DFT results

| formula | space group | method | E_f [eV per atom] |
|---|---|---|---|
| orthorhombic Ba4Sr6NiPd | Pmmm | DFT (PBEsol) | -0.08 |